HSE06 hybrid DFT gives a vacancy of B next to a vacancy of N in BN in F-43m (in its lowest form at each charge) (remark: it may have changed its form; not checked against measurements) a formation energy relative to the unstrained crystal at -2% biaxial strain in the (001) plane, most stable orientation, defect charge -1, Fermi energy at the valence band edge of -392 meV.
HSE06 hybrid DFT gives the vacancy–H complex (V_As–H_i) in GaAs (gallium arsenide) (energetically preferred configuration in each charge state) (remark: it may have changed its form) a strain-induced change in formation energy of the defect in charge state 0, most favourable orientation, (001) biaxial strain of -2% of -473 meV.
HSE06 hybrid DFT predicts that the B–vacancy pair (BSi–VSi) in Si (energetically preferred configuration in each charge state) (remark: it may have changed its form; a charge isn't stable at this strain) has a formation energy relative to the unstrained crystal at -2% biaxial strain in the (001) plane, most stable orientation, defect charge +1, Fermi energy at the valence band edge of -380 meV.
HSE06 hybrid DFT predicts that an aluminum–arsenic divacancy (VAl–VAs) in AlAs (aluminum arsenide) (energetically preferred configuration in each charge state) (remark: it may have changed its form; not checked against measurements) has a formation energy relative to the unstrained crystal at -2% biaxial strain in the (001) plane, most stable orientation, defect charge +1, Fermi energy at the valence band edge of -61 meV.